First-principles data

According to DFT (PBEsol), ordered Mg0.5Zn0.5 (space group Amm2, #38) has a mean density of states in a window of roughly ±0.4 eV centred on E_F of 0.294 states/eV per atom, an intraband plasma frequency ω_p (isotropic average) of 7.231 eV and a mean ρ_0 × λ over crystal directions of 11.09 10⁻¹⁶ Ω m².
According to DFT (PBE), a 2D sheet of S2SeSnTeTi has a mean density of states in a window of roughly ±0.4 eV centred on E_F of 0.332 states/eV per atom and a mixing energy relative to isostructural TiSnS2Se2 and TiSnS2Te2 sheets of -0.276 meV per atom.